DFT results

Within r2SCAN+D3(BJ), ZrSn2S2Se4 [P3m1] is found to have a calculated Eg of 0.84 eV.

AgPd [P4/mmm] (3/3 superlattice) was studied in DFT-PBEsol, where its calculated Eg equals 0.00 eV.

Cd3Mg2SeTe4 [I-4m2] (P = 2 GPa) was studied in MGGAC, where its calculated Eg equals 2.56 eV.

RbHPo [Amm2] was studied in WC, where its calculated Eg equals 0.00 eV.

β-cristobalite SiO2 [I-42d] (+0.8% isotropic strain within the (001) plane) was studied in r2SCANh, where its calculated Eg equals 7.38 eV. Experimentally, unstrained SiO2 (quartz, P3121) has a band gap of 9.0 eV (approximate).

Within DFT-HSE06, Ca4Po3Te [Pm-3m] (+1.2% biaxial strain in the (001) plane) is found to have a calculated Eg of 2.22 eV.

Co2Al2Si [P-3m1] (-2% uniaxial strain along [0001]) was studied in r2SCAN+rVV10, where its calculated Eg equals 0.00 eV.

LaRh2B2N [I4/mmm] was studied in r2SCAN+D3(BJ)-ATM, where its calculated Eg equals 0.00 eV.